Simulation summary

CH3OH on Mo(110) in the presence of preadsorbed acac (2.3 ligands/nm²), 1.75 nm² cell, acac: acetylacetonate / rev-vdW-DF2 (remark: the layer has a lower arrangement that the search missed) / net Bader charge of the adsorbate 0.00 e / ΔΦ_ads -0.28 eV / highest harmonic wavenumber of the adsorbate 3056 1/cm
CH2CC(O)O adsorbed on Ir(100) / rev-vdW-DF2 / net Bader charge of the adsorbate -0.75 e / adsorption-induced work function change at a coverage of one adsorbate per 1.19 nm² 0.18 eV / highest harmonic wavenumber of the adsorbate 3057 1/cm